DFT results

Crystal & Space group & Method & Result & expt. \\
\hline
β′-MgAg & - & DFT (LDA) & elastic constant C44 69.03 GPa; Drude plasma energy (mean over directions) 8.742 eV; resistivity times mean free path, ρλ (mean over directions) 8.886 10⁻¹⁶ Ω m²; Poisson's ratio (Hill average) 0.306; longitudinal speed of sound in a polycrystal 4.631 km/s; transverse speed of sound in a polycrystal 2.447 km/s & C44 48 GPa (B2, single crystal, 298 K) \\
TiTaNbAl₅ intermetallic & P4/mmm, no. 123 & PET-OMAD-S (machine-learned potential) & elastic constant C44 89.08 GPa; Poisson's ratio (Hill average) 0.255; longitudinal speed of sound in a polycrystal 6.003 km/s; transverse speed of sound in a polycrystal 3.441 km/s; elastic Debye temperature 451.7 K & - \\